Simulation summary

DFT (PBE) predicts that hcp Cd (space group P6_3/mmc, #194) has a unit cell dimension a of 3.035 Å, a lattice parameter c of 5.692 Å, a density of 8.220 g/cm^3, a mean nearest-neighbour (NN) spacing of 3.035 Å and an average bond length from Cd to its 12 closest atoms of 3.189 Å. Measurements on Cd (P63/mmc) find a = 2.98, c = 5.62 Å (hexagonal) and a density of 8.64 g/cm³ (given as specific gravity).